r2SCAN meta-GGA predicts that Pd5CuAl6 in Cmmm has an interband imaginary permittivity ε″ at 3 eV of 11 and an interband imaginary permittivity ε″ at 5 eV of 5.5.
r2SCAN+U gives SnNi$_2$Na$_3$O$_6$ in No. 2 a Ni 3d PDOS per atom integrated over occupied states of 8.1, an occupied Ni 3d band centre relative to the VBM of -3.00 eV, a Sn 5s PDOS per atom integrated over occupied states of 0.7, an occupied Sn 5s band centre relative to the VBM of -6.54 eV, a Sn 5p PDOS per atom integrated over occupied states of 0.9 and an occupied Sn 5p band centre relative to the VBM of -4.24 eV.
r2SCAN+rVV10 gives Ba2AuBi5 in I4mm an Au–Bi nearest-neighbor distance of 2.87 Å and a Ba–Bi nearest-neighbor distance of 3.60 Å.
r2SCAN+U predicts that rhombohedral La2NiMnO6 in R-3 has a slope of E$_g$ versus pressure of 7.4 meV/GPa, a calculated band-gap deformation potential dE_g/d ln V of -1.32 eV, a calculated derivative of the smallest direct gap with respect to ln V of -1.73 eV, a d ln M/d ln V of 0.22 and a hydrostatic bulk modulus of 179 GPa.